Calculations on a Sc dopant on a W site (Sc_W) (next to 6 Se) in TaWSSe3 (P3m1, trigonal) (on 1 of 6 sublattice sites) with HSE06+D3(BJ) yield a substitution energy of -0.57 eV.
Calculations on 2H-SiC (P63mc) with r²SCAN yield an a-axis lattice constant of 3.074 Å and a c lattice constant of 5.047 Å. When it is measured, a = 3.08 Å (2H, approximate value).
Calculations on Ir substituting for Cd in CdP2 (Pna21) (1 in 16) with MS0 (remark: doubtful: it includes the strain energy of another functional's geometry) yield a substitution energy of 1.89 eV.
Calculations on a neutral Nb vacancy defect (v_Nb) (site 3 of 3) in ZrNb5N6 (P-6m2, hexagonal) (simulation box of 48 atoms) with GGA-PBEsol yield a DOS within ~0.4 eV of EF of 0.292 states/eV per atom.
Calculations on an In dopant on an Ir site (In_Ir) in IrCo3Ag3Cu (P-4m2, tetragonal) (on 1 of 4 sublattice sites) with GGA-PBEsol yield an a-axis lattice constant of 3.868 Å, a c lattice constant of 7.255 Å, an average distance from the impurity site to the 12 nearest atoms of 2.788 Å and a change in average atomic volume of 1.294 %.
With r²SCAN, we obtain for the (0001) surface of Li2ZnSi (P63/mmc) (8.1 Å film) a mean distance to the closest neighbouring atom of 2.549 Å, a vertical distance between the film's topmost and bottommost nuclei of 6.690 Å and a minimum distance between any two atoms of 2.418 Å.
Calculations on a (100) slab of MgCd2Hg2Se5 (I-4m2, tetragonal) (4.3 Å thick film) with GGA-PBEsol yield a surface energy γ of 0.26 J m⁻².
Calculations on a (001) slab of ScAgTe2 (P-421m, tetragonal) (4.6 Å thick film) with r²SCAN yield a surface energy γ of 0.17 J m⁻².
With r²SCAN, we obtain for Sc2FeAg (P4/mmm, tetragonal) an average volume per atom of 17.4 Å³/atom.
Calculations on a Si dopant on a C site (Si_C) in Rb2CN2 (C2/m, monoclinic) (on 1 of 7 sublattice sites) with HSE yield a calculated widest DOS gap near the Fermi level EF of 2.910 eV and a calculated highest occupied to lowest unoccupied eigenvalue gap of 2.910 eV.
With LDA+U, we obtain for a Mo dopant on a Cr site (Mo_Cr) (site 3 of 3) in Ba5Cr5O14 (P-3m1, trigonal) (on 1 of 5 sublattice sites) (remark: not the ground state; doubtful: the run may have ended in a false, metastable or unconverged electronic or spin state) a total spin magnetic moment of the cell of 12 μB.
Calculations on a thin film exposing the (10-10) face of Y2Pt4InAl (about 8 Å thick, with cobalt in place of the outermost platinum) with HISS yield a magnetization M of 0.48 μ_B/atom.
Calculations on Zr3TiNi4In2Sb2 (C2, monoclinic) with HSEsol (remark: doubtful) yield a hole effective mass mh* harmonically averaged over directions of 0.628 m₀.
Calculations on a neutral interstitial Li atom (Li_i) in NaSrAs (F-43m, cubic) (simulation box of 24 atoms) with AM05 yield a calculated widest DOS gap near the Fermi level EF of 1.023 eV and a calculated highest occupied to lowest unoccupied eigenvalue gap of 0.000 eV.
Calculations on a (001) slab of TaPd2 (I4/mmm, tetragonal) (12.5 Å thick film) with GGA-PBEsol yield a DOS within ~0.2 eV of EF of 0.696 states/eV per atom.
Calculations on a (11-20) slab of YCuSi (P63/mmc, hexagonal) (10.2 Å thick film) with GGA-PBEsol yield a DOS within ~0.2 eV of EF of 0.465 states/eV per atom.
With DFT-LDA, we obtain for a (11-20) slab of Ti2Co2NiSi4 (P-3m1, trigonal) (3.8 Å thick film) a work function Φ of 4.09 eV.
With GGA-PBEsol, we obtain for a neutral Pd vacancy (next to 4 Cu and 4 Ni) in Pd3NiCu2 (P4/mmm) (24-atom cell) a mean outward relaxation of the nearest neighbours around the defect of -0.195 Å and a largest host-atom relaxation distance of 0.300 Å.
With HSE, we obtain for a (010) slab of Au4CuGa (Cmmm, orthorhombic) (5.4 Å thick film) (remark: doubtful: the k-mesh, or the interpolation on it, may be too coarse) a work function Φ of 4.60 eV.
With r2SCAN+D3(BJ)-ATM, we obtain for a neutral Ti-on-Ru antisite (site 2 of 3) in Ti2Ru3Sb2 (R3m) (28-atom cell) (remark: doubtful: the moment doesn't fit the electron count, so bands are partly filled on this k-mesh) a total spin magnetic moment of the cell of 3.445 μB and a largest on-site spin moment of 1.196 μB.
With TM, we obtain for a neutral Ti-on-Sb antisite defect (Ti_Sb) in Hf3Ti7Ga3Sb3 (P-62m, hexagonal) (simulation box of 32 atoms) a DOS within ~0.4 eV of EF of 0.823 states/eV per atom.
Calculations on an ultrathin sheet of WMoSe2Te2 (Cm, monoclinic) (3 monolayers) with MACE-MPA-0+D3(BJ) (machine-learned potential) yield a cleaving energy of 0.53 J m⁻².
With HSE, we obtain for Ag2ZnSiTe4 (I-4, tetragonal) a calculated widest DOS gap near the Fermi level EF of 1.589 eV and a calculated highest occupied to lowest unoccupied eigenvalue gap of 1.589 eV.
Calculations on a (11-20) slab of HfTi3As2P2 (P3m1, trigonal) (5.3 Å thick film) with r²SCAN yield a DOS within ~0.2 eV of EF of 0.480 states/eV per atom.